DFT results

* SrCuOS (space group Pm), -3% uniaxial strain along [100]: PBE+U average DOS within approximately ±0.2 eV of the Fermi level 0.351 states/eV per atom